Simulation summary

* Sc2GeHfO7 (Cm), +2% (001) biaxial strain: PBE electron band mass 1.69 m₀
* Y2O3 (R-3c), -1.5% biaxial strain in the (0001) plane: GLLB-SC electron band mass 0.49 m₀
* InScN2 (R-3m): r²SCAN+rVV10 electron band mass 0.72 m₀
* Nb2CdSr3O9 (P-3m1): PBE electron band mass 0.89 m₀
* GaAl2P3 (P3m1), on the lattice of GaAl2As3: revPBE+D3(BJ) electron band mass 0.14 m₀
* ZrSiC2 (P63mc): PBEsol electron band mass 0.45 m₀
* Mo3WO12 (Pm), +1.2% [100] uniaxial strain: PBEsol electron band mass 0.99 m₀
* MgCu2Si2O6 (R-3): PBE electron band mass 0.58 m₀